defect complex V_O + 2 H near the heterointerface of an amorphous La2O3 film on amorphous SiO2 (6.0 Å into the amorphous SiO2 from interface 1) was studied in TASK (remark: one site in one model; shallow levels aren't counted), where its charge state stable throughout the band gap of amorphous La2O3 equals 0.00 e.